Calculated properties

DFT (r2SCAN) gives the (10-1) surface of La16OsO16Se3S8 (Cm) (remark: may be polar) a surface energy σ of 0.68 J/m².